First-principles data

At the DFT (PBE) level, a nanosheet of Hf4SeS3Te4 (remark: doubtful) shows a work function φ of 4.7 eV. At the DFT (PBEsol) level, MoPt2-type VNi2(010) (3.5 Å thick layer) shows a work function φ of 4.7 eV. At the rVV10 level, the (010) surface of CaHfSi2 (Amm2) (8.0 Å film) shows a work function φ of 3.9 eV. Experiment gives NbSi2 (P6222) a work function of 4.18 eV (298 K). According to DFT (PBE), the (0001) surface of C40 NbSi2 (P6222) (4.4 Å film) has a work function φ of 4.5 eV. At the DFT (PBE) level, rhombohedral Ni3S2(0001) (7.0 Å thick layer) shows a work function φ of 5.0 eV. According to RPBE, tetragonal Ir2Cu(101) (I4/mcm, no. 140) (3.5 Å thick layer) has a work function φ of 4.5 eV. At the DFT (PBE) level, Bi-site Zn in a sheet of BiOBr (1 out of 8) shows a work function φ of 7.5 eV. According to DFT (PBEsol), monoclinic Pt3NiSi4(010) (P2_1/m, no. 11) (5.3 Å thick layer) has a work function φ of 4.8 eV.